Simulation summary

| Formula | Symmetry | Case | Functional | Remark | Result |
|---|---|---|---|---|---|
| LaInAl | P-6m2 | (11-20) surface, 7.1 Å film | GGA-PBEsol | - | average nearest-neighbor distance ⟨d_NN⟩ 2.957 Å; slab thickness between the outermost nuclei 5.047 Å; closest atom–atom distance 2.741 Å |
| VWMoRu(110) slab | F-43m | t_film = 10.8 Å | r2SCAN+SOC | - | DOS near E_F (about ±0.2 eV) 0.820 states/eV per atom |
| HfGe4SiN8 | R3m | neutral point defect V_N (next to 1 Si), 28-atom simulation cell, with respect to the elemental phases | revTPSS | doubtful: it includes the strain energy of another functional's geometry | formation enthalpy 2.20 eV |
| Ru7Co | P-6m2 | - | GGA-PBEsol | - | DOS near E_F (about ±0.2 eV) 0.867 states/eV per atom; spin polarization near E_F -2.45 %; modulus of rigidity (Hill average) 197.3 GPa; Young's modulus E in the Hill approximation 493.1 GPa; elastic stiffness coefficient c11 597.5 GPa; elastic stiffness coefficient c12 201.7 GPa |
| WMoS2Se2 | - | 2D slab | GGA-PBEsol | doubtful | ionization potential 5.21 eV |
| NbW2(010) slab | Cmmm | t_film = 13.5 Å | SOGGA | - | DOS near E_F (about ±0.2 eV) 0.677 states/eV per atom |
| Ta6Nb | R-3 | - | PET-OMat-S (machine-learned potential) | - | atomic volume 18.3 Å³ per atom |
| Hf3C2 | R-3m | (11-20) surface, 6.5 Å film | r²SCAN | - | γ_surf 2.98 J/m^2 |